Computed values

Calculations on Ga1 Hf2 N1 [R-3m] with HISS yield a calculated band gap E_g of 0.00 eV. With hybrid DFT (HSE06), we obtain for Bi5 O12 Ti2 [C2/m] a calculated band gap E_g of 0.00 eV. Calculations on Cs1 K1 O3 Sn2 [C2] with AK13 yield a calculated band gap E_g of 2.74 eV. With hybrid DFT (HSE06), we obtain for Cd3 Hg1 Te4 [P-43m] a calculated band gap E_g of 1.08 eV. In experiments on Cd0.75Hg0.25Te (alloy, F-43m), the optical gap is 1.15 eV (film, electrodeposited as x = 0.72, annealed at 300 C with Hg loss, optical absorption). With hybrid DFT (HSE06), we obtain for Lu1 O8 V2 Y1 [I-4m2] a calculated band gap E_g of 4.59 eV. With hybrid DFT (HSE06), we obtain for Al3 N4 Sc1 [P3m1] ((0001) biaxial strain, ε = -1%) a calculated band gap E_g of 4.17 eV. Calculations on ZrAuAl [F-43m] with hybrid DFT (HSE06) yield a calculated band gap E_g of 0.87 eV. Calculations on stannite-type CuZn2InS4 with AM05 yield a calculated band gap E_g of 0.86 eV.